First-principles data

Compound & Symmetry & Case & Functional & Remark & Result \\
\hline
amorphous SiO2 with 4.1 OH per nm² & - & N atom (in a molecule with no bond to the surface; bonded to 2 C and Si; accepting an H bond from O) of intact adsorbed SiMe3(NMe2), coverage 0.69 per nm² & r2SCAN on r2SCAN+rVV10 geometries & one small patch, and a learned potential made the glass; the surface is metastable, as it has a lower form & Bader charge of N (ground state) -1.46 e; Bader charge of N (with the core hole, counting its charge) -1.31 e; adsorbate's gain of Bader electrons with the core hole (which overstates the charge transfer) 0.12 \\
β-Si$_{3}$N$_{4}$ & No. 176 & P–C complex (P$_{Si}$–C$_{Si}$), charge -3, atom: N with 1 P at 1.53 Å and 1 Si at 1.64 Å, 1.5 Å from the defect & r2SCAN & - & Bader charge of N (ground state) -2.16 e; change in the Bader charge of N (from the perfect crystal) 0.15 e \\